Calculated properties

formula; system; method; remark; C_Q (e²qQ/h) of ¹⁷O [MHz]
amorphous In-Ga-Zn oxide (In:Ga:Zn = 3:1:1); "O atom (bonded to 4 In; 3.00 Å from the defect) at an O vacancy holding two H (charge 0; as two H on metals; the missing O was bonded to 2 In and 2 Zn; nearest metals Zn at 1.9 Å, In at 2.2 Å, Zn at 2.5 Å, In at 2.5 Å and Zn at 3.0 Å)"; LAK on r²SCAN geometries; "such values missed their lab check; a learned potential made the glass"; 1.47